MS2 run on Hg2Pb3S3Te2 (I-4m2) (remark: doubtful: it includes the strain energy of another functional's geometry) finished: enthalpy of formation = -0.14 eV atom⁻¹